Calculated properties

When HgBe₂S₃ [P6₃mc] is calculated with RPBE (remark: doubtful), the C11 is 38.17 GPa, the C12 is 45.15 GPa, the C13 is 25.09 GPa, the C33 is 174.0 GPa and the C44 is 20.55 GPa.

We ran PET-OMat-S (machine-learned potential) on ScZr₂Al [Fm3̄m] and found that its C11 is 68.81 GPa, its C12 is 87.12 GPa and its C44 is 59.87 GPa.